Task: estimate the Pollmann-Büttner model on r²SCAN+rVV10, with the ions' screening result for KAcS$_2$ (space group R$\bar{3}$m).
Answer: direct excitonic binding energy corrected for screening by lattice polarization 0.2096 eV and direct exciton radius including ionic screening 4.8 Å